Computed values

## half-Heusler LiMgAs, neutral Mg-on-Li antisite defect, 48-atom supercell, referenced to the pure elements
PET-OMat-S+D3(BJ) (machine-learned potential) results
formation energy: 0.55 eV

## Li2ClBr [P4/mmm], neutral Li interstitial, 32-atom cell, from the pure elements
PBE results
formation energy: 2.06 eV

## trigonal Na-Ba-Bi compound NaBaBi [P31m], neutral Na self-interstitial, 27-atom supercell, referenced to the pure elements
PET-OMat-S (machine-learned potential) results
formation energy: 1.01 eV

## trigonal Ni-Cu-Al compound NiCuAl [P3m1], neutral Ni-site vacancy, 27-atom supercell, referenced to the pure elements
r²SCAN results
remark: doubtful: it includes the strain energy of another functional's geometry
formation energy: 1.54 eV

## platinum sulfide PtS<sub>2</sub>, neutral Pt-site vacancy in a sheet, platinum-rich, 36 atoms/cell
revPBE results
formation energy: 4.78 eV

## hexagonal beryllium selenide BeSe [P6<sub>3</sub>mc], neutral Be self-interstitial, in-plane strain: -3% biaxial, plane: (0001), cell size: 36 atoms, μ_Se at the Se-rich limit
MACE-MPA-0+D3(BJ) (machine-learned potential) results
formation energy: 3.59 eV

## cubic Au-Pb-Bi compound Au<sub>4</sub>PbBi [F-43m], neutral Pb self-interstitial, 24-atom supercell, referenced to the pure elements
PBE+D3(BJ) results
remark: doubtful: it includes the strain energy of another functional's geometry
formation energy: 1.66 eV

## rhombohedral manganese sulfide MnS [R-3m], neutral B interstitial, manganese-rich, 28 atoms/cell
PBE results
remark: doubtful: it includes the strain energy of another functional's geometry
formation energy: 2.65 eV

## B20 PtAl [P213], neutral Al vacancy, 32-atom cell, Pt-rich
WC results
remark: doubtful: it includes the strain energy of another functional's geometry
formation energy: 1.35 eV

## trigonal magnesium zinc oxide MgZn<sub>5</sub>O<sub>6</sub> [P3m1], neutral O-site vacancy (site 1 of 6), 36-atom supercell, referenced to the pure elements
PBEsol results
formation energy: 3.85 eV

## AlGaN2 [P3m1], neutral Ga-on-Al antisite (site 1 of 2), 32-atom cell, from the pure elements
PBEsol results
formation energy: 1.78 eV

## WO3 [P-1], neutral O vacancy (site 1 of 12), 32-atom cell, O-rich
PBE results
formation energy: 4.13 eV

## hexagonal Sc-Au compound ScAu<sub>3</sub> [P6<sub>3</sub>/mmc], neutral Au-site vacancy, gold-rich, 24 atoms/cell
r²SCAN results
formation energy: 0.97 eV

## gamma-Ni, neutral single vacancy, 27-atom supercell, referenced to the pure elements
PET-OMat-S (machine-learned potential) results
formation energy: 1.57 eV
experiment: Ni (fcc, Fm-3m): vacancy formation energy 1.6 eV (monovacancy, quenching)

## rock-salt ZrN, neutral N self-interstitial, nitrogen-rich, 32 atoms/cell
PBEsol results
formation energy: 3.01 eV

## wurtzite ZnTe [P63mc], neutral O interstitial, 36-atom cell, Te-rich
MACE-MPA-0 (machine-learned potential) results
formation energy: -0.43 eV